| formula | symmetry | system | theory | remark | result |
|---|---|---|---|---|---|
| rhombohedral MgNZr₂(0001) slab | No. 166 | outermost layer Mg, subsurface Zr | r2SCAN | - | work function φ 3.98 eV |
| Bi4Ta2O11 | P-1 | (010) surface, ending in BiO over O | r2SCAN | - | average surface stress (fxx + fyy)/2 (positive in tension) 0.5 N/m |
| monoclinic C₃Cr₂Yb₂(100) slab | No. 12 | outermost layer C, subsurface Cr | r2SCAN | - | work function φ 3.63 eV |
| cubic As₄GeNa₈ | No. 227 | Na vacancy defect, Wyckoff position 16c at (0, 0, 0), growth conditions giving the defect its lowest formation energy | r2SCAN with HSE06 band edges | further charges may be stable | formation energy (EF = Eg/2) 0.86 eV |
| orthorhombic Na₂S·5H₂O | No. 63 | - | r2SCAN+rVV10 | - | E_exf 56.5 meV/Å^2; E_exf 86 meV per atom; exfoliation energy E_exf with the layer frozen at its bulk geometry 77.0 meV/Å^2; monolayer ionization energy 4.25 eV |
| rhombohedral MgO₆PtSr₃ | No. 167 | Li dopant on a Mg site, growth conditions giving the lowest defect formation energy | r2SCAN with HSE06 band edges | further charges may be stable | formation energy (EF = Eg/2) -1.00 eV |
| monoclinic Cu₂FO₄P | No. 15 | migration of the Cu vacancy, ion charge: 2, path: the easiest that leads in all three directions | r2SCAN on a learned potential's paths | - | energy barrier for 3D migration 0.99 eV |
| tetragonal HfO₄Si | No. 141 | interstitial H atom | DD-RSH-CAM | - | transition level ε(+/−) measured from the VBM 5.89 eV; transition level ε(+/−) measured down from the CBM 3.03 eV |